We ran r2SCAN on an In atom (bonded to 5 O; 3.97 Å from the defect) at interstitial H (charge -1; as a hydroxyl; nearest metals Ga at 2.5 Å, In at 2.6 Å, In at 2.9 Å, Ga at 2.9 Å and In at 3.0 Å) in a-InGaZnO4 (low density, 5.24 g/cc) (remark: such values missed their lab check, which had only other elements; a learned potential made the glass; metals trap two of the electrons, and in HSE06 such forms are almost never as stable as charge +1; includes a lasting rearrangement of the glass) and found that its quadrupole coupling constant C_Q of ¹¹⁵In is 159 MHz and its EFG asymmetry parameter η is 0.33.